DFT results

compound; functional; remark; forward barrier E_a,fwd, referenced to the adsorbed reactant [eV]
the reaction CNC(CH3)NCHO* → CHNC(CH3)NC* + O* on Ir(111); optB88-vdW//rev-vdW-DF2; the same calculation in rev-vdW-DF2 missed its lab check; 1.08
surface reaction Ti(NH)F3(ads) → Ti(HF)NF2(ads) on TiN(100) with N/Ti termination; RPBE//rev-vdW-DF2; -; 2.16